DFT results

r²SCAN+rVV10//rev-vdW-DF2 run on Ni(cyclo[C(CHCH3)CHCHCHCH]) adsorbed on Ni/Si-terminated NiSi(111) (remark: the same calculation in rev-vdW-DF2 missed its lab check) finished: formation energy, ΔE_form, using solid Ni, CH4 gas and H2 gas as references = 5.59 eV